AgGaMo2O8 [P-3m1] | r2SCAN | energy separation between the two highest valence bands: 0.00 eV